Simulation summary

titanium disilicide (TiSi₂) (space group Fddd), randomly distributed substitutional Ir on Ti sites, 36% of Ti sites, equivalent to 11.9 per 100 total lattice sites, no thermal vibrations, isotropic average by LDA + Kubo-Greenwood on PBEsol geometries (remark: a cell changed shape, which a film might not allow) → ρ_res 274 μΩ cm, specific residual resistivity of the defects ρ_0/c 23 μΩ cm per % of sites
ruthenium metal (Ru) (space group P6₃/mmc), randomly distributed substitutional Nb on Ru sites, N_defects/N_sites = 12.0/100, static ions, directional average by PBEsol + Kubo-Greenwood → ρ_res 34.2 μΩ cm, specific residual resistivity of the defects ρ_0/c 2.9 μΩ cm per % of sites